DFT results

We ran TPSS on ScTlS2 [P63/mmc] (-1.2% biaxial strain in the (10-10) plane) (remark: doubtful) and found that its conduction-band effective mass is 1.19 m0.
When ordered In₀.₅GaAl₀.₅O₃ [Cm, #8] (+3% uniaxial strain along [010], other dimensions held) is calculated with DFT-PBEsol, the conduction-band effective mass is 0.24 m0.
When GeHf₃O₈ [P2/m, #10] is calculated with DFT-r2SCAN, the conduction-band effective mass is 0.55 m0.
When YScGa2N4 [R-3m] is calculated with DFT (LDA), the conduction-band effective mass is 0.43 m0.